compound & symmetry & theory & result \\
\hline
rubidium cobalt uranium nitride (RbCoUN$_{3}$) & P2$_{1}$/m, No. 11 & DFT (r2SCAN) & electron density of states mass 13 m_e; effective density of conduction states at 300 K 1.2e+21 per cm³; distance to the next conduction band of its spin 0.01 eV; hole mass 2.9 m_e; hole density of states mass 4.1 m_e; effective density of valence states at 300 K 2.1e+20 per cm³ \\
C$_{11}$H$_{12}$N$_{2}$OS & P$\bar{1}$, No. 2 & r²SCAN+rVV10 & electron density of states mass 9.5 m_e; effective density of conduction states at 300 K 7.3e+20 per cm³; distance to the next conduction band 0.10 eV; hole mass 11 m_e; hole density of states mass 7.0 m_e; effective density of valence states at 300 K 4.7e+20 per cm³ \\
FeP3O9 & P212121 & r²SCAN+U & electron density of states mass 32 m_e; effective density of conduction states at 300 K 4.6e+21 per cm³; distance to the next conduction band of its spin 0.00 eV; hole mass 17 m_e; hole density of states mass 13 m_e; effective density of valence states at 300 K 1.1e+21 per cm³ \\
C14H15AlBCl4NO2 & P-1 & r²SCAN+rVV10 & electron density of states mass 10 m_e; effective density of conduction states at 300 K 8e+20 per cm³; distance to the next conduction band 0.11 eV; hole mass 8.4 m_e; hole density of states mass 5.6 m_e; effective density of valence states at 300 K 3.3e+20 per cm³ \\
Sb2TeI & R-3m & r²SCAN+rVV10 & electron density of states mass 0.19 m_e; effective density of conduction states at 300 K 2.1e+18 per cm³; distance to the next conduction band 0.26 eV; hole mass 0.56 m_e; hole density of states mass 1.0 m_e; effective density of valence states at 300 K 2.5e+19 per cm³ \\
Ag$_{6}$BrF$_{7}$ & R3, No. 146 & DFT (r2SCAN) & electron density of states mass 13 m_e; effective density of conduction states at 300 K 1.1e+21 per cm³; distance to the next conduction band 1.53 eV; hole mass 2.1 m_e; hole density of states mass 7.9 m_e; effective density of valence states at 300 K 5.6e+20 per cm³ \\
C11H8BrN3O & P-1 & r²SCAN+rVV10 & electron density of states mass 8.2 m_e; effective density of conduction states at 300 K 5.9e+20 per cm³; distance to the next conduction band 0.03 eV; hole mass 4.6 m_e; hole density of states mass 4.1 m_e; effective density of valence states at 300 K 2.1e+20 per cm³ \\